Ca₂MgAg₃ (P6₃/mmc, No. 194), (10-10) surface plane
functional: DFT (r2SCAN)
ΔE_H₂O* (r2SCAN): -0.99 eV
ΔE_NH₃* (r2SCAN): -0.89 eV
adsorption energy of H₂O relative to that of NH₃ at the r²SCAN level: -0.097 eV

TaMoB (Cmcm, No. 63)
functional: DFT (r2SCAN)
ΔE_H₂O* (r2SCAN): -0.99 eV
ΔE_NH₃* (r2SCAN): -1.35 eV
adsorption energy of H₂O relative to that of NH₃ at the r²SCAN level: 0.356 eV

SrAg₉Zn₂ (I4₁/amd, No. 141), (210) surface plane
functional: DFT (r2SCAN)
ΔE_H₂O* (r2SCAN): -0.84 eV
ΔE_NH₃* (r2SCAN): -0.90 eV
adsorption energy of H₂O relative to that of NH₃ at the r²SCAN level: 0.062 eV

Sr₂Ag₁₆Hg (R3m, No. 160)
functional: DFT (r2SCAN)
ΔE_H₂O* (r2SCAN): -0.83 eV
ΔE_NH₃* (r2SCAN): -0.86 eV
adsorption energy of H₂O relative to that of NH₃ at the r²SCAN level: 0.031 eV